r²SCAN predicts that AgCuPt2 in R-3m, rhombohedral has a CIE 1976 lightness of 83, an a* coordinate in CIELAB color space of 1, a yellowness (b*) of 4 and a chroma in the CIE L*a*b* colour space of 4.

r2SCAN+rVV10 gives BaInNi in P21/m, monoclinic a CIE 1976 lightness of 76, an a* coordinate in CIELAB color space of -3, a yellowness (b*) of 7 and a chroma in the CIE L*a*b* colour space of 7.